Simulation summary

Calculations on on Ir(111), the step Ir(CH3NC(CH3)NCH2)(a) → Ir(a) + CH3NC(CH3)NCH2(a) with optB88-vdW//rev-vdW-DF2 (remark: the same calculation in rev-vdW-DF2 missed its lab check) yield an activation barrier from the adsorbed reactant of 0.85 eV. With rev-vdW-DF2, we obtain for NH3* dissociation to NH2* + H* at the (10-15) surface of ruthenium (remark: this method missed its lab check) an activation barrier from the adsorbed reactant of 0.84 eV and an energy of the transition state relative to the gas-phase reactant of -0.50 eV.